Computed values

## NaY(SeO3)2 (Pna21, #33)
HSE06 results
computed least direct gap: 5.69 eV
computed band gap with spin-orbit coupling: 5.68 eV

## AgInGeS4 (I-4)
r2SCAN+rVV10 shifted to the HSE06 gap results
refractive index at long wavelengths: 2.39
electronic permittivity: 5.72
refractive index at 589 nm: 2.54
birefringence at long wavelengths: 0.061
birefringence at 589 nm: 0.065
Abbe number: 11

## Tl2Cu(SeO4)2·6H2O (P21/c, #14)
r2SCAN results
gap slope with pressure: -86.7 meV/GPa
computed gap slope with log volume: 2.19 eV
computed least direct gap slope with log volume: 1.90 eV
hydrostatic bulk modulus: 25.2 GPa

## YSe3 (Cmcm, #63)
r2SCAN+rVV10 results
interband ε2 (0.5 eV): 32
interband ε2 (0.75 eV): 26
interband ε2 (1 eV): 9.0
interband ε2 (1.25 eV): 4.5
interband ε2 (1.5 eV): 2.8
interband ε2 (2 eV): 1.4